Calculated properties

1. MnScKCl6 [P312]: HSE06 hybrid DFT theoretical bandgap energy 4.68 eV